Formula  Case  Method  Remark  Segregation energy ΔE_seg from a bulk Ru substitutional site (negative if bound) [eV]
hcp Ru (10-12)[1-210] symmetric tilt grain boundary containing Co  solute replacing Ru at 3.4 Å from the GB plane, coverage of 1 atom per 0.69 nm²  DFT-r2SCAN  this method missed its lab check  -0.07